Zr<sub>2</sub>SiN<sub>4</sub> (Fd-3m) / HSE / calculated band gap E<sub>g</sub> 0.0 eV
CaCN<sub>2</sub> (calcium cyanamide) (R-3m) / HSE / calculated band gap E<sub>g</sub> 4.8 eV
Cr<sub>2</sub>SiOSe<sub>4</sub> (P2<sub>1</sub>) / r²SCAN+rVV10 / calculated band gap E<sub>g</sub> 0.3 eV
BiFeO4 (I41md) / HSE / calculated band gap E<sub>g</sub> 0.9 eV
CaMg<sub>2</sub>Se<sub>3</sub> (I4/mmm) / HSE / calculated band gap E<sub>g</sub> 3.0 eV
Sm<sub>5</sub>Ni<sub>3</sub>C (Cmcm) / r²SCAN (remark: 4f levels left out) / calculated band gap E<sub>g</sub> 0.0 eV
TlGeSe<sub>3</sub> (Cc) / r²SCAN / calculated band gap E<sub>g</sub> 1.7 eV
Pd10In7 (P-31m) / r²SCAN / calculated band gap E<sub>g</sub> 0.0 eV
Rb2CuPd2S4 (Fmmm) / HSE / calculated band gap E<sub>g</sub> 1.5 eV
Cu5O4F (P-1) / HSE / calculated band gap E<sub>g</sub> 1.1 eV
Ba<sub>5</sub>Pa<sub>3</sub>Te<sub>12</sub> (P-62m) / r²SCAN+rVV10 / calculated band gap E<sub>g</sub> 0.0 eV
Co<sub>2</sub>Mn<sub>3</sub>SiO<sub>10</sub>(OH)<sub>2</sub> (Pm) / HSE / calculated band gap E<sub>g</sub> 2.6 eV
MgFeAs (P4/nmm) / r²SCAN / calculated band gap E<sub>g</sub> 0.0 eV
NbSbSe<sub>4</sub> (Cmc2<sub>1</sub>) / r²SCAN+rVV10 / calculated band gap E<sub>g</sub> 0.0 eV
PbZrF<sub>8</sub> (I-4m2) / HSE / calculated band gap E<sub>g</sub> 4.5 eV
Mn<sub>2</sub>IrH<sub>6</sub> (R-3m) / r²SCAN / calculated band gap E<sub>g</sub> 0.0 eV